At the HSE06 on r2SCAN geometries level, an O atom (bonded to 3 In and 1 Zn at 2.06 to 2.23 Å) in amorphous In-Zn-O with In:Zn = 5:1 (defect-free quenched configuration #6) (remark: such values missed their lab check; a learned potential made the glass) shows a nuclear quadrupole coupling constant C_Q of ¹⁷O of 2.57 MHz. According to rev-vdW-DF2//r2SCAN+rVV10, the reaction HF(g) → HF(surface, split or whole) on GaN(10-10), with one NH2 on each top Ga and one H on each top N, after adsorbing 1.0 HF per nm² (0.99 nm² cell) (remark: not checked against measurements) has a mean differential reaction energy over the range from zero to this coverage of -1.27 eV. At the rev-vdW-DF2 on r2SCAN+rVV10 geometries level, one triplet O2 molecule in amorphous Si<sub>44</sub>O<sub>66</sub> (SiOₓ, x = 1.5) (at one cell's bottleneck, in a ring of 7 Si and 5 O atoms, centred 2.14 Å from the nearest atom of the undisturbed glass, closest contact O to O 2.55 Å) (remark: not checked against measurements; the glass is a bond-switching model; the search can miss sites where the gas takes an electron or reacts) shows an energy barrier for permeation from the gas phase to the highest saddle point on the most favourable path through the glass of 0.66 eV and a diffusion energy barrier ΔE<sub>diff</sub> (top of the easiest pathway through the glass, with the lowest-energy site as zero) of 0.92 eV. At the rev-vdW-DF2 level, the band of the symmetric Si-H stretch of SiH3 bonded to Ge (one mode per cell) at the reacting site after the step SiH4(g) → SiH3* + H* (at the two atoms of one dimer (bare Ge and bare Ge)) on otherwise chlorine-saturated 2×1 germanium (001) surface (simulation cell of 2.6 nm²) (remark: the product may have lower forms) shows an average interatomic distance in the bonds that stretch of 1.491 angstrom. According to DFT-PBEsol, a single Ru adatom on Cu(111) with Cr in a quarter of its top layer (remark: the program warned about an electronic state; functionals disagree on its spin; the added element's arrangement is assumed) has a nearest Cr neighbor distance at the minimum-energy binding site of 1.95 angstrom, a z<sub>ad</sub> − z<sub>top</sub>(clean) at the lowest-energy site of 1.51 angstrom, a Bader charge at the lowest-energy site of -0.16 e and an abs(μ<sub>spin</sub>) on the adatom (Hirshfeld, lowest site) of 0.01 μ_B. At the HSE06 on r2SCAN geometries level, hexagonal SiC (4H, P6₃mc) with 1.3×10²¹ Pb atoms/cm³ occupying 2.78% of the C positions (charge-neutral periodic doping, hexagonal site bonded to 4 silicon atoms, cell fixed to the undoped r2SCAN lattice, dopant site symmetry 3m, no spin-orbit interaction) (remark: not checked against measurements; another form is close in energy, and other methods may prefer it) shows a calculated centroid of the Pb p-derived gap state above the VBM of 0.74 eV, a calculated low-energy edge of the Pb p gap level, E − E<sub>V</sub> of 0.57 eV, a calculated E<sub>top</sub>(Pb p gap level) − E<sub>VBM</sub> of 0.92 eV, a fractional occupation of the Pb p impurity level within the gap of 100 % and a fraction of the Pb p level in the band gap residing on Pb of 34 %. According to r2SCAN ΔSCF on r2SCAN+rVV10 geometries, a surface Ta atom (bonded to 3 N, and to 2 C and 2 O of the adsorbate; 0.1 Å above the adsorbate-free surface's top heavy atom) beside reacted Mo(CO)6 (split into C5MoO5 (on Ta) and CO (on Ta)) on bare θ-TaN(0001), ending in Ta (coverage 1.12 per nm²) (remark: its lab check passed, but had no case like this; the surface is metastable, as it has a lower form; its calibration, in a metal, may not carry over; other products may be lower) has a Ta 4f7/2 binding energy (referenced to the Fermi level, calibrated to one measured line) of 23.25 eV. According to HISS, Zn_Hf near the a-HfO<sub>2</sub>/a-InGaZn<sub>4</sub>O<sub>7</sub> interface (2.5 Å deep into the amorphous HfO<sub>2</sub> from interface 1, 7-fold coordinated by O, Fermi level at a-InGaZn<sub>4</sub>O<sub>7</sub> VBM, hcp Zn and hcp Hf as references) (remark: one site in one model; not converged with the cell's size; a hybrid's energy for a metal is a doubtful reference; not checked against measurements) has an E<sub>f</sub> (q = +2) of 5.22 eV. At the TASK on r2SCAN geometries level, heavily doped SiGe (F-43m) with 1.56% substitution of Ge by V ([V] = 3.7×10²⁰ cm⁻³) (ordered alloy phase, periodic dopants in the neutral charge state, undoped r2SCAN lattice vectors, spin-orbit effects omitted) (remark: not checked against measurements) shows a total moment μ<sub>tot</sub> per dopant of 2.58 μ_B, a V local moment of 2.27 μ_B and a spin moment on the atoms adjacent to V of -0.20 μ_B. At the PW6B95-D3(BJ)//ωB97X-D3(BJ) level, the gas-phase ligand exchange Ti(CH3)CpCl2 + Al(CH3)3 → Ti(CH3)2CpCl + Al(CH3)2Cl (remark: not checked against measurements) shows a singlet TS enthalpy at 298 K with respect to the isolated reactants (step 2 of 2) of -6.1 kJ mol⁻¹. According to PBEsol on r2SCAN geometries, interstitial O (2.9 Å into the electrode from the electrode's outer plane; nearest its centre are O at 0.0 Å, Pt at 2.0 Å and Pt at 2.0 Å) in a stack of a-HfO<sub>2</sub> with Pt(111) top and bottom electrodes (remark: atoms' shifts narrowly missed their lab check; one small model of the interface; the stack has a lower, rebuilt form; includes a wider rearrangement of the stack) has a defect-induced Pt 4f XPS binding energy shift in the initial-state approximation, averaged over the 3 atoms forming the lower-valued of 2 sets located 3.3 Å from the center of the defect of -0.05 eV, a defect-induced Pt 4f core-level binding energy shift (initial-state approximation, single atom at 3.3 Å from the defect centre, higher-valued of 2 groups there) of -0.01 eV and an initial-state Pt 4f binding energy shift due to the defect, for a single atom 3.5 Å from the defect centre of -0.04 eV. At the r2SCAN+rVV10 level, a loss peak (mostly the Si-H stretch of SiH bonded to Ge and two Si) in the infrared difference spectrum (after less before, reacting groups only, field normal to the surface, 20 cm-1 line width) of the step GeH4(g) → GeH3* + H* (at two bonded surface atoms (bare Ge and bare Ge)) on Si(110) with adsorbed H covering the rest of the surface (simulation cell of 1.3 nm²) (remark: the product may have lower forms) shows a ν̃_harm of 2133 1/cm. According to r2SCAN on HSE06 geometries, Ca on Al's site next to a vacancy of N in wurtzite AlN [P63mc] (charge +1, spin 1/2, about Cs symmetry, nucleus: Al with 4 N at 1.87 to 1.93 Å, 2.97 Å from the atom with the most spin, mean of 2 alike) (remark: the sign means little, as η is near 1) has a ²⁷Al quadrupolar coupling constant of 3.41 MHz. At the DFT-HSE06 level, Ir<sub>Zr</sub> in baddeleyite (ZrO<sub>2</sub>) (charge -2, spin 1/2, about C1 symmetry, nucleus: Zr with 7 O at 2.05 to 2.22 Å, 3.58 Å from the atom with the most spin) (remark: not checked against measurements; this charge is never the stable one) shows an e²qQ/h (⁹¹Zr) of -20.2 MHz and an asymmetry of the EFG tensor of 0.11. According to LAK on r2SCAN geometries, cubic BN (F-43m) with C at 6.25% of the N positions and a dopant density of 5.3 × 10²¹ /cm³ (periodic dopants in charge state q = 0, undoped lattice parameters from r2SCAN, w/o SOC) (remark: not checked against measurements) has a dopant-induced energy shift of the lowest-lying state split from the valence-band edge of -1.260 eV, a spectral weight of the lowest sublevel of the split valence band edge of 14 %, a doping-induced shift of the second-lowest sublevel of the split valence band edge of 0.572 eV and a spectral weight of the second-lowest sublevel of the split valence band edge of 85 %. According to RPBE-D3//r2SCAN+rVV10, PH<sub>3</sub> on bare (11-20)-oriented 4H-SiC (coverage 0.93 per nm², reacted: split into PH2 (on C) and H (on Si), 1 P-H bond opened) (remark: the same calculation in r2SCAN+rVV10 missed its lab check; other products may be lower) has a ΔE<sub>ads</sub>, reactive, from the gas phase (exothermic < 0) of -2.42 eV. According to r2SCAN+rVV10, La-doped monoclinic Hf<sub>0.25</sub>Zr<sub>0.75</sub>O<sub>2</sub> (P21/c) with La on 12.5% of cation sites and charge-compensating vacancies on 3.12% of O sites (σ = 0, single SQS configuration, Zr<sub>21</sub>Hf<sub>7</sub>La<sub>4</sub>O<sub>62</sub>) (remark: not checked against measurements) has a Hill bulk modulus, B<sub>H</sub> of 169 GPa and a shear modulus G (VRH) of 80 GPa. According to harmonic transition-state theory on optB88-vdW//rev-vdW-DF2, CH<sub>3</sub>N(CH<sub>3</sub>)CH<sub>2</sub>CH<sub>2</sub>N_ads → CH<sub>3</sub>N(CH<sub>2</sub>)CH<sub>2</sub>CH<sub>2</sub>N_ads + H_ads on aluminum-terminated Ni<sub>2</sub>Al<sub>3</sub>(10-11) (remark: the same calculation in rev-vdW-DF2 missed its lab check on barriers) has a 200 °C forward rate constant, log10(k/s⁻¹) of -0.4, a 300 °C forward rate constant, log10(k/s⁻¹) of 1.9, a 400 °C forward rate constant, log10(k/s⁻¹) of 3.6 and a log10 of the backward rate constant in site⁻¹ s⁻¹ at 300 °C and unit coverages of -4.9. At the rev-vdW-DF2 level, Si<sub>2</sub>H<sub>6</sub>* → SiH<sub>3</sub>SiH<sub>2</sub>* + H* over RuSi(110) in the CsCl structure type, Ru/Si-terminated, carrying 3.1 PF<sub>3</sub>/nm² (A = 0.97 nm²) (remark: this method missed its lab check on clean surfaces' barriers; an adsorbate has partly split; it may split as it lands) shows a forward activation barrier from the adsorbed reactant of 0.80 eV. At the DD-r2SCAN level, Mg<sub>Zn</sub>–V<sub>Zn</sub> in InGaZnO<sub>4</sub> (indium gallium zinc oxide) [P2/m, No. 10] (ordered-cation model, N↑ − N↓ equivalent to 1 μB at q = +1 and 0 μB at q = 0) (remark: one charge is never the lowest (negative U)) shows a mass-weighted lattice relaxation ΔQ between the +1 and 0 charge states of 3.29 amu^½ Å and a maximum ionic displacement between the +1 and 0 charge states of 0.29 angstrom. According to r2SCAN molecular dynamics, the recoil ejection of Hf from the surface of monoclinic HfO<sub>2</sub>(001) hydroxylated with 7.6 bridging OH/nm² (outward normal impulse on the hafnium atom, bound to the surface via 6 oxygen neighbors and recessed 1.70 Å from the highest atom, 1.06 nm² simulation cell at 0 K) (remark: not checked against measurements; may be off, as the trajectory didn't conserve energy well; it passes close to another atom; from the kinematics of one elastic head-on hit from behind, so not a sputtering threshold) has a minimum He ion energy needed to transfer the threshold recoil energy of 143 eV, a minimum Ne ion energy needed to transfer the threshold recoil energy of 33.6 eV, a minimum Ar ion energy needed to transfer the threshold recoil energy of 20.5 eV, a minimum Kr ion energy needed to transfer the threshold recoil energy of 14.1 eV, a minimum Xe ion energy needed to transfer the threshold recoil energy of 12.5 eV and an electron energy at which the maximum energy transfer T<sub>max</sub> equals the threshold recoil energy of 620 keV. According to rev-vdW-DF2, Si/Ti-terminated C54-TiSi<sub>2</sub>(131) with one Si atom 2.8 Å below the surface replaced by I (cell edges a₀ < b₀ < c₀) has a height of the iodine atom over the uppermost atoms of the pristine surface of -2.72 angstrom, an off-centre displacement of the iodine atom of 0.11 angstrom, a shortest I–Ti distance of 2.62 angstrom, a shortest I–Si distance of 2.76 angstrom, a net charge on iodine (Bader partitioning) of -0.64 e and a Δr<sub>max</sub> (host atoms) of 0.55 angstrom. At the r2SCAN+rVV10 level, the etch step *OH + *OH → *O + H2O(g) (H2O forming from OH and a neighbouring OH; once the site has reacted with 2 HCl) on bare bixbyite In2O3(111) (1.78 nm² cell) (remark: the initial surface may have a lower form) shows an energy of the highest occupied state of the initial slab, referenced to vacuum of -6.45 eV and an E<sub>LUMO</sub> − E<sub>vac</sub> of the slab before reaction of -5.04 eV. At the PBEsol ΔSCF on HSE06 geometries level, an O atom (bonded to 1 H at 0.98 Å, 2 Al at 1.97 to 2.08 Å and 1 Ga at 1.98 Å; bonded to the added H; 0.8 Å into the amorphous Al2O3 from the interface at the Ga face (0001) of GaN) at an O vacancy with added 2 H (charge +2; 0.9 Å into the amorphous Al2O3 from the interface at the Ga face (0001) of GaN) in a stack of Al<sub>2</sub>O<sub>3</sub>-covered GaN(0001) (remark: atoms' shifts narrowly missed their lab check; one small model of the interface; the glass has partly ordered) shows a XPS binding-energy shift of O 1s from the same atom's defect-free value of 3.17 eV, an O 1s core-level shift in the initial-state approximation, with respect to the same atom in the absence of the defect of 2.91 eV and an O 1s ΔBE, final-state part (with defect minus without, same atom) of 0.26 eV.